First-principles data

| compound | case | method | remark | energy relative to the polar Pca21 phase [meV per formula unit] |
|---|---|---|---|---|
| titanium-doped Hf0.5Zr0.5O2, monoclinic P21/c polymorph, 18.8% cation-site doping | fully relaxed Hf13Zr13Ti6O64 supercell, one special quasi-random structure | HSE06 on r2SCAN+rVV10 geometries | not checked against measurements | -77.3 |
| P42/nmc tetragonal HfO2, Co on 3.12% of cation sites, compensating O vacancies on 1.56% of O sites | fully relaxed Hf31CoO63 supercell, one special quasi-random structure | PBEsol | the same calculation in r2SCAN+rVV10 missed its lab check | 55.7 |